Simulation summary

Q: What does r2SCAN on r2SCAN+rVV10 geometries give for a surface Ir atom (bonded to H and 9 Ir; 0.1 Å above the adsorbate-free surface's top heavy atom) beside the adsorbed product of the step Pt(MeCp)Me3 → C9H15Pt* + H* (Pt(MeCp)Me3 dissociates at a C-H bond of the ring's methyl) on bare Ir(111) (coverage 0.98 per nm²) (remark: the product may have lower forms)?
A: The Bader charge of Ir (ground state) is -0.03 e and the Bader charge of Ir (with the core hole, counting its charge) is -0.21 e.